Computed values

Calculations on Al on Hf's site in monoclinic HfO2 [P21/c] (charge 0, spin 1/2, about C1 symmetry, nucleus: O with 1 Al at 1.85 Å and 2 Hf at 2.03 to 2.13 Å, 2.65 Å from the atom with the most spin) with r²SCAN on HSE06 geometries (remark: a lower, rearranged state exists; in a test radical the isotropic part was over 25% off the all-electron value) yield a Fermi contact hyperfine coupling a_iso of ¹⁷O of -10.5 MHz and an anisotropic ¹⁷O hyperfine coupling constant b (A∥ = a + 2b) of -9.50 MHz.
Calculations on C on O's site next to interstitial H in α-Al2O3 [R-3c] (charge 0, spin 1/2, about C1 symmetry, nucleus: O with 4 Al at 1.87 to 1.99 Å, 2.7 Å from the atom with the most spin) with HSE06 yield a Fermi contact hyperfine coupling a_iso of ¹⁷O of -22.7 MHz, an anisotropic ¹⁷O hyperfine coupling constant b (A∥ = a + 2b) of -6.41 MHz, a ¹⁷O quadrupole coupling constant of 2.29 MHz, an asymmetry parameter η of 0.49, an atomic spin population (Voronoi partitioning) of 0.037 electrons and a l = 0 projected spin population in the atom's PAW sphere of 0.003 electrons.
With r²SCAN on HSE06 geometries, we obtain for Si-site Y in low quartz (silicon dioxide) (charge +1, spin 1, about C1 symmetry, nucleus: O with 2 Si at 1.61 Å, 5.17 Å from the atom with the most spin) (remark: a lower, rearranged state exists; in a test radical the isotropic part was over 25% off the all-electron value) a Fermi contact hyperfine coupling a_iso of ¹⁷O of -4.29 MHz and an anisotropic ¹⁷O hyperfine coupling constant b (A∥ = a + 2b) of -9.28 MHz.